Calculated properties

1. Ca2FeAgN [P4/mmm]: r2SCAN meta-GGA EFG tensor eigenvalue V$_{zz}$ for Ca -4.84 ×10²¹ V/m², asymmetry parameter η of the Ca EFG tensor 0.03, unsigned quadrupole coupling constant (QCC) of Ca 4.77 MHz, position of the highest-frequency peak in the calcium NQR spectrum 1.02 MHz, EFG tensor eigenvalue V$_{zz}$ for Fe -9.91 ×10²¹ V/m², asymmetry parameter η of the Fe EFG tensor 0.00
2. MnI$_{2}$·2H$_{2}$O [C2/m]: r2SCAN+U+rVV10 EFG tensor eigenvalue V$_{zz}$ for I -11.9 ×10²¹ V/m², asymmetry parameter η of the I EFG tensor 0.91, unsigned quadrupole coupling constant (QCC) of I 198 MHz, position of the highest-frequency peak in the iodine NQR spectrum 53.1 MHz
3. Re$_{2}$RbCsO$_{8}$ [R$\bar{3}$m]: r2SCAN meta-GGA EFG tensor eigenvalue V$_{zz}$ for Cs -0.35 ×10²¹ V/m², asymmetry parameter η of the Cs EFG tensor 0.06, unsigned quadrupole coupling constant (QCC) of Cs 0.029 MHz, position of the highest-frequency peak in the cesium NQR spectrum 0.006 MHz, EFG tensor eigenvalue V$_{zz}$ for Rb -7.75 ×10²¹ V/m², asymmetry parameter η of the Rb EFG tensor 0.00
4. CuYO$_{3}$ [Pbcm]: r2SCAN meta-GGA EFG tensor eigenvalue V$_{zz}$ for Y -3.34 ×10²¹ V/m², asymmetry parameter η of the Y EFG tensor 0.64, EFG tensor eigenvalue V$_{zz}$ for Cu -9.39 ×10²¹ V/m², asymmetry parameter η of the Cu EFG tensor 0.05, unsigned quadrupole coupling constant (QCC) of Cu 49.9 MHz, position of the highest-frequency peak in the copper NQR spectrum 25.0 MHz